First-principles data

Task: estimate the DFT-PBEsol result for AlGa<sub>2</sub>Hf<sub>2</sub> (P4/mbm).
Answer: density of states within about 0.4 eV of the Fermi level 0.442 states/eV per atom

Q: What does r²SCAN+rVV10 give for Ti substituting for Al (site 1 of 2) in InAl2As3 (Cc) (1 in 12) (remark: doubtful: it includes the strain energy of another functional's geometry)?
A: The substitution energy is 0.68 eV.

Task: estimate the optB88-vdW result for titanium-site barium in γ-AlTi (1 in 16).
Answer: density of states within about 0.4 eV of the Fermi level 0.890 states/eV per atom

Task: estimate the PET-OMAD-S (machine-learned potential) result for PdAu2In3Sn (P-1).
Answer: volume 21.6 Å³/atom